4H-carborundum in P6$_3$mc, osmium on the silicon site, hexagonal Si site, spin moment 0 μB in charge state 0 and 1 μB in charge state -1; HSE06 + one-dimensional multiphonon theory (remark: such values missed their lab check badly, and real capture can be far faster); direct NMP electron capture cross section, 300 K, charge state 0: 7.5e-15 cm²; direct NMP electron capture cross section, 150 K, charge state 0: 1.1e-14 cm²; direct NMP electron capture cross section, 450 K, charge state 0: 6.2e-15 cm²; nonradiative electron capture coefficient at room temperature, direct multiphonon emission, for a center initially in charge state 0: 1.5e-07 cm³/s; local Arrhenius activation energy of the electron-capture cross-section σ$_n$ at about 300 K, trap charge 0 before capture: -0.01 eV
m-zirconium oxide, mercury on the zirconium site, spin magnetic moments of 1 and 0 μB in charge states +1 and 0, respectively, metastable in charge state +1; HISS + one-dimensional multiphonon theory with HSE06 coupling (remark: the host also self-traps holes; such values missed their lab check badly, and real capture can be far faster); σ$_p$(T = 300 K) for direct multiphonon capture of a hole at a defect of charge 0: 2.5e-15 cm²
zinc monoxide, interstitial nitrogen atom, overall spin moment 0 μB when the defect charge is +3, 1 μB when it is +2; r2SCAN + one-dimensional multiphonon theory with HSE06 coupling (remark: the same atoms are lower as another defect; a lower electronic state was found; one charge is never the lowest (negative U); one charge would lose its carrier to a band; from an extrapolated curve; other routes probably dominate; such values missed their lab check badly, and real capture can be far faster); direct NMP electron capture cross section, 300 K, charge state +3: 1.5e-16 cm²
quartz (silicon(IV) oxide) in P3$_2$21, silicon vacancy defect, spin magnetic moments of 0 and 1 μB in charge states 0 and -1, respectively, metastable in charge state -1; HISS + one-dimensional multiphonon theory with HSE06 coupling (remark: a lower electronic state was found; one charge is never the lowest (negative U); one vibration describes it poorly; from an extrapolated curve; such values missed their lab check badly, and real capture can be far faster); direct NMP electron capture cross section, 300 K, charge state 0: 3.8e-15 cm²
gallium mononitride, lead on the gallium site, overall spin moment 0 μB when the defect charge is +1, 1 μB when it is 0; DD-r2SCAN + one-dimensional multiphonon theory with HSE06 coupling (remark: from an extrapolated curve; near or past the s-wave limit, so it only shows fast capture; such values missed their lab check badly, and real capture can be far faster); direct NMP electron capture cross section, 300 K, charge state +1: 1.7e-12 cm²
diamond cubic Si in Fd-3m, interstitial As, net spin 0 μB at charge +1 and 1 μB at charge 0; DD-r2SCAN + one-dimensional multiphonon theory with HSE06 coupling (remark: one vibration describes it poorly; such values missed their lab check badly, and real capture can be far faster); σ$_p$(T = 300 K) for direct multiphonon capture of a hole at a defect of charge 0: 3.3e-15 cm²
indium gallium zinc oxide in P2/m, complex of an oxygen vacancy defect and hafnium on the indium site, in the cation-ordered cell, at the In site with 6 O nearest neighbours (average bond 2.19 Å) and the O site with 3 In and 1 Zn nearest neighbours (average bond 2.12 Å), spin moment 1 μB for charge +2 and 0 μB for charge +1, with the charge-+2 state metastable; HSE06 + one-dimensional multiphonon theory (remark: one charge is never the lowest (negative U); the pair isn't bound at some charges; one vibration describes it poorly; other routes probably dominate; such values missed their lab check badly, and real capture can be far faster); σ$_p$(T = 300 K) for direct multiphonon capture of a hole at a defect of charge +1: 8.6e-23 cm²; σ$_p$(T = 150 K) for direct multiphonon capture of a hole at a defect of charge +1: 1.3e-24 cm²; σ$_p$(T = 450 K) for direct multiphonon capture of a hole at a defect of charge +1: 9.7e-22 cm²; direct multiphonon hole capture coefficient at room temperature for the defect in charge state +1: 7e-16 cm³/s; thermal activation energy of σ$_p$ near 300 K, hole capture by the defect in charge state +1: 0.16 eV
baddeleyite-type hafnium dioxide, lanthanum on the hafnium site, overall spin moment 1 μB when the defect charge is 0, 0 μB when it is -1; HSE06 + one-dimensional multiphonon theory (remark: the host also self-traps holes; from an extrapolated curve; near or past the s-wave limit, so it only shows fast capture; such values missed their lab check badly, and real capture can be far faster); σ$_p$(T = 300 K) for direct multiphonon capture of a hole at a defect of charge -1: 5.4e-14 cm²; σ$_p$(T = 150 K) for direct multiphonon capture of a hole at a defect of charge -1: 9.6e-14 cm²; σ$_p$(T = 450 K) for direct multiphonon capture of a hole at a defect of charge -1: 3.8e-14 cm²; direct multiphonon hole capture coefficient at room temperature for the defect in charge state -1: 3.6e-07 cm³/s; thermal activation energy of σ$_p$ near 300 K, hole capture by the defect in charge state -1: -0.02 eV